Computed values

Compound	Case	Method	Remark	Enthalpy minus the summed enthalpies of the isolated reactants, all at 298 K [kJ mol⁻¹]
reactant complex of the gas-phase ligand exchange RuCp2 + AlCl3 → RuCpCl + AlCpCl2	singlet state	r2SCAN-D4//ωB97X-D3(BJ)	not checked against measurements	-64.0
exit-channel complex of the gas-phase Al(CH$_3$)$_3$ + Si$_2$H$_6$ → AlH(CH$_3$)$_2$ + CH$_3$SiH$_2$SiH$_3$ ligand exchange	singlet state	PW6B95-D3(BJ)//ωB97X-D3(BJ)	not checked against measurements	-27.1
the reactant complex of the gas-phase insertion Al(CH3CH(CH3)O)(CH3)2 + SiH2 → Al(CH3CH(CH3)O)(SiH2CH3)(CH3)	singlet	PBE0-D3(BJ)//ωB97X-D3(BJ)	not checked against measurements	-80.8
the reactant complex of the gas-phase protolysis TaF5 + CH3OH → Ta(CH3O)F4 + HF	singlet	r2SCAN-D4//ωB97X-D3(BJ)	not checked against measurements	-104.2
product complex for the gas-phase silylation reaction ZrCl$_4$ + SiHCl$_3$ → Zr(SiCl$_3$)Cl$_3$ + HCl	singlet state	ωB97M-V//ωB97X-D3(BJ)	not checked against measurements	156.6
reactant complex of the gas-phase oxidative addition RhCp(CO) + H2O → RhHCp(OH)(CO)	singlet state	PW6B95-D3(BJ)//ωB97X-D3(BJ)	not checked against measurements	-68.5
reactant complex of the gas-phase reaction Si(CH3)2(N(CH3)2)2 + cyclo[OSiH2OSiH2OSiH2] → Si(CH3)2(N(CH3)2)(OSiH2OSiH2OSiH2N(CH3)2)	singlet; second reactant: a molecular model of a siloxane ring of three Si; surface modeled: silica	PBE0-D3(BJ)//ωB97X-D3(BJ)	not checked against measurements	-19.4
the reactant complex of the gas-phase abstraction HfCl4 + CH3 → HfCl3 + CH3Cl	doublet	ωB97M-V//ωB97X-D3(BJ)	not checked against measurements; strong spin-orbit coupling is left out	-17.2
reactant complex of the gas-phase reaction Hf(CH3O)3Cp + Si(OH)(NH2)3 → Hf(OSi(NH2)3)(CH3O)2Cp + CH3OH	singlet; second reactant: a molecular model of a silanol on nitride; surface modeled: silicon nitride	PW6B95-D3(BJ)//ωB97X-D3(BJ)	not checked against measurements	-52.5
the reactant complex of the gas-phase protolysis WOF4 + HCOOH → WO(HCOO)F3 + HF	singlet	r2SCAN-D4//ωB97X-D3(BJ)	not checked against measurements	-86.6
exit-channel complex of the gas-phase WCl$_6$ + Al(CH$_3$)$_3$ → W(CH$_3$)Cl$_5$ + Al(CH$_3$)$_2$Cl ligand exchange	singlet state	r2SCAN-D4//ωB97X-D3(BJ)	not checked against measurements	-95.6
product complex of the gas-phase protolysis CoCp(CO)2 + HCl → CoCl(CO)2 + CpH	singlet state	PW6B95-D3(BJ)//ωB97X-D3(BJ)	not checked against measurements	23.0